DFT results

TASK run on O vacancy with added N near the amorphous ZrO2/amorphous Al2O3 interface, 0.1 angstroms inside the Al2O3 (amorphous) from interface 1 (remark: one site in one model; a metastable level in HSE06; the defect moves or rebonds away from this site; includes a wider rearrangement of the stack; its depth differs with its charge; the same calculation in HSE06 missed its lab check) finished: defect level (+3/+2) above E_V of a-ZrO2 = 0.64 eV, defect level (+2/+1) above E_V of a-ZrO2 = 1.16 eV
TASK run on V_O–2H complex near the interface of a-ZrO2 on a-SiO2, 1.2 angstroms inside the ZrO2 (amorphous) from interface 1 (remark: one site in one model; a metastable level in HSE06; the passivant doesn't stay bonded at the defect; the same calculation in HSE06 missed its lab check) finished: defect level (+3/+2) above E_V of a-ZrO2 = 1.41 eV